First-principles data

According to time-dependent r²SCAN, tetragonal Ag₂BeGeS₄ (I4̄, no. 82) has a position of the main maximum of −Im(1/ε) in TD-DFT of 19.3 eV.